DFT results

[r2SCAN+rVV10] clean W(110), (dimethylamino)dimethyl(3,3,3-trifluoropropyl)silane adsorbed, 1.13 nm² periodic slab model: shortest distance from the molecule's N to the surface's W = 2.43 Å, maximum Si-N bond elongation upon adsorption = 6 %, net Bader charge of the adsorbed molecule = -0.14 e